DFT results

single-layer SnSe with the SnS-type structure (at +4% strain along the armchair axis with the other axis held, uniform polarization reversal at fixed lattice, s is the path length over all atoms) was studied in r2SCAN+rVV10 (remark: not checked against measurements), where its armchair-direction polar displacement of the metals at reaction coordinate s = 0.15 Å equals 0.39 Å, its armchair-direction polar displacement of the metals at reaction coordinate s = 0.33 Å equals 0.27 Å, its armchair-direction polar displacement of the metals at reaction coordinate s = 0.51 Å equals 0.14 Å, its armchair-direction polar displacement of the metals at reaction coordinate s = 0.73 Å equals 0.03 Å and its armchair-direction polar displacement of the metals at reaction coordinate s = 0.89 Å equals 0.00 Å.